Simulation summary

- gaseous MoMe5: PBE0-D3(BJ) permanent electric dipole moment 1.32 D, highest occupied molecular orbital (HOMO) energy -5.66 eV, calculated frontier orbital energy gap 4.33 eV, zero-point vibrational correction 464.7 kJ/mol, standard absolute molar entropy, 298 K 448 J/(mol K), harmonic ν̃ of the most intense IR band 3099 cm⁻¹
- gaseous Ga(C3H9As)Cl3 (C3H9As has SMILES C[As](C)C), from the crystal with space group P21/m, 2 formula units per primitive cell: rev-vdW-DF2 permanent electric dipole moment (μ) 8.12 D, lowest harmonic wavenumber 17 cm⁻¹, average Ga-Cl bond distance 2.175 Å, average Ga-As bond distance 2.495 Å
- gaseous SiCl2(NMe3), name: dichloro(trimethylamine)silicon: ωB97M-V without VV10//ωB97X-D3(BJ) net dipole moment 6.07 D
- gaseous TiF2(OH)2, name: difluorodihydroxotitanium: ωB97M-V without VV10//ωB97X-D3(BJ) net dipole moment 3.20 D
- gaseous SbCl2(NHMe), name: dichloro(methylamido)antimony: ωB97M-V without VV10//ωB97X-D3(BJ) net dipole moment 3.10 D
- neutral S atom interacting with a neutral Ni atom in vacuum, most stable electronic state found, plus sign indicates excess positive charge on the Ni side: scalar-relativistic r2SCAN net electric dipole at a pair distance of 1.1 Å 0.78 D, net electric dipole at a pair distance of 1.2 Å 1.33 D, net electric dipole at a pair distance of 1.3 Å 1.70 D, net electric dipole at a pair distance of 1.4 Å 2.02 D, net electric dipole at a pair distance of 1.5 Å 2.35 D, net electric dipole at a pair distance of 1.6 Å 2.69 D
- an isolated pair of neutral Ne and I atoms, lowest electronic state found, positive if the I end is positive: scalar-relativistic r2SCAN net electric dipole at a pair distance of 3 Å -0.20 D
- gaseous Hf(MeCp)2Me, name: methylbis(methylcyclopentadienyl)hafnium: ωB97M-V without VV10//ωB97X-D3(BJ) net dipole moment 1.20 D
- gaseous CBr: PBE0-D3(BJ) permanent electric dipole moment 1.54 D, highest occupied molecular orbital (HOMO) energy -6.45 eV, calculated frontier orbital energy gap 2.97 eV, zero-point vibrational correction 4.4 kJ/mol, standard absolute molar entropy, 298 K 233 J/(mol K), harmonic ν̃ of the most intense IR band 742 cm⁻¹
- gaseous WOS2, name: oxodisulfidotungsten: ωB97M-V without VV10//ωB97X-D3(BJ) net dipole moment 3.99 D
- gaseous SiOF2, name: difluorooxosilicon: ωB97M-V without VV10//ωB97X-D3(BJ) net dipole moment 2.43 D
- gaseous Al(OiPr)3, name: triisopropoxoaluminium: ωB97M-V without VV10//ωB97X-D3(BJ) net dipole moment 0.01 D
- gaseous BH(NHMe)2, name: bis(methylamino)borane: ωB97M-V without VV10//ωB97X-D3(BJ) net dipole moment 1.26 D
- gaseous NbF4(NHMe): PBE0-D3(BJ) permanent electric dipole moment 3.02 D, highest occupied molecular orbital (HOMO) energy -8.24 eV, calculated frontier orbital energy gap 5.33 eV, zero-point vibrational correction 166.3 kJ/mol, standard absolute molar entropy, 298 K 402 J/(mol K), harmonic ν̃ of the most intense IR band 679 cm⁻¹
- gaseous La(OEt)3: PBE0-D3(BJ) permanent electric dipole moment 2.75 D, highest occupied molecular orbital (HOMO) energy -6.98 eV, calculated frontier orbital energy gap 5.83 eV, zero-point vibrational correction 544.5 kJ/mol, standard absolute molar entropy, 298 K 560 J/(mol K), harmonic ν̃ of the most intense IR band 1165 cm⁻¹
- gaseous InC9H19N2, the monomer of In2(C7H13N2)2(Me)4 (C7H13N2 has SMILES CC(C)[N-]C1=NCCC1), from the crystal with space group P21/c, 2 formula units per primitive cell, hypothetical packing copied from the Al analogue: rev-vdW-DF2 permanent electric dipole moment (μ) 1.77 D